Compound; Symmetry; Case; Functional; Average displacement of first-nearest-neighbor atoms away from the defect site [Å]; Maximum host-atom displacement Δr_max [Å]
Ge2N2O; No. 8; neutral O vacancy, 30-site supercell; DFT-PBEsol; -0.264; 0.306
AlIn2N3; No. 156; neutral antisite In on the Al sublattice (site 2 of 2), 36-site supercell; DFT-r2SCAN; 0.214; 0.234
Ge7Si; No. 38; neutral Si vacancy, 32-site supercell; DFT-PBEsol; -0.350; 0.384
ZnSiPAs; R3m; neutral Zn vacancy, 28-atom cell; DFT (LDA); -0.255; 0.288
Mo3WTe8; No. 44; neutral antisite W on the Mo sublattice (site 1 of 2), 24-site supercell; rev-vdW-DF2; 0.003; 0.006
GaNi3Mg2; No. 166; neutral Ga vacancy, 24-site supercell; DFT-PBEsol; -0.021; 0.067
CuAl2; No. 63; neutral Al vacancy (next to 6 Al and 6 Cu), 36-site supercell; DFT-PBEsol; -0.083; 0.625
low quartz (SiO2); -; neutral Si vacancy, 27-site supercell; DFT-PBE; -0.096; 0.461
AlInCu2Se4; No. 164; neutral In vacancy, 32-site supercell; DFT-PBE; -0.002; 0.627
Al4In2NP5; No. 1; neutral Al vacancy (site 3 of 4), 24-site supercell; DFT-r2SCAN; -0.633; 2.079
AgTa3; No. 223; neutral antisite Ta on the Ag sublattice, 32-site supercell; DFT-PBEsol; -0.016; 0.017
Ge2Si3C5; No. 156; neutral C vacancy (site 2 of 5), 40-site supercell; DFT-PBE; -0.030; 0.039
SnGeHf2O8; No. 35; neutral Hf vacancy (site 2 of 2), 24-site supercell; DFT-PBE; 0.118; 0.163
LiCsSO4; No. 173; neutral S vacancy, 28-site supercell; DFT-PBE; -0.238; 0.447
ZrTa2C3; P-3m1; neutral Ta vacancy, 24-atom cell; DFT-PBEsol; 0.059; 0.068
ZnSnO3; R32; neutral Sn-on-Zn antisite, 40-atom cell; DFT-PBE; -0.004; 0.259